- aminated monoclinic HfO2(001), with 3.8 bridging NH2 and 3.8 bridging OH per nm², then modified (NH2 replaced by Cl: 0.9 per nm²), recoil ejection of HfCl from the surface, kick along the outward normal to the group HfCl as a whole, which has 5 Hf-O bonds to the surface and whose Hf lies 2.54 Å below the highest atom, 1.06 nm² cell at 0 K, one trajectory after a recoil of 17.14 eV: r²SCAN molecular dynamics (remark: may be off, as the trajectory didn't conserve energy well) increase in potential energy at t = 13.3 fs 1.32 eV, increase in potential energy at t = 26.8 fs 3.02 eV, increase in potential energy at t = 43.3 fs 4.83 eV, increase in potential energy at t = 58.3 fs 6.42 eV, increase in potential energy at t = 77.8 fs 8.00 eV, increase in potential energy at t = 97.3 fs 9.44 eV